First-principles data

AuIn2SnBi (P3m1), (11-20) surface, 6.8 Å film / DFT (r2SCAN) / vacuum work function 4.00 eV
CaLa5Au6(100) slab (Immm), t_film = 7.9 Å / optB88-vdW / vacuum work function 2.40 eV
Ta3As(110) slab (I-4), t_film = 14.5 Å / hybrid DFT (HSE06) / vacuum work function 3.67 eV
SrAg2In5, slab cut parallel to the (010) plane, film thickness ~12 Å, plane indexed on the ordered lattice / HSE03 / vacuum work function 4.03 eV
Ru2Co3Ni2(010) slab (Cm), t_film = 8.9 Å / DFT (r2SCAN) (remark: doubtful) / vacuum work function 4.61 eV
Sc3TaNb2C6(010) slab (C2/m), t_film = 9.5 Å / DFT (PBEsol) / vacuum work function 3.55 eV
NiSnSb2(11-20) slab (P3m1), t_film = 4.1 Å / DFT (PBEsol) / vacuum work function 4.60 eV
NbMo2Se6, neutral niobium on the molybdenum site (site 2 of 2) in a sheet, supercell of 27 atoms / r2SCAN+D3(BJ) / vacuum work function 5.61 eV
CaCuSn(10-10) slab (P-62m), t_film = 6.4 Å / vdW-DF3-opt2 / vacuum work function 3.20 eV
VPt4Pd2(001) slab (C2/m), t_film = 12.2 Å / hybrid DFT (HSE06) / vacuum work function 5.19 eV
Rh2NiAl4(0001) slab (R-3m), t_film = 13.3 Å / DFT (PBEsol) / vacuum work function 4.31 eV
Y4ZnAl3(110) slab (P4/mmm), t_film = 5.0 Å / hybrid DFT (HSE06) / vacuum work function 3.05 eV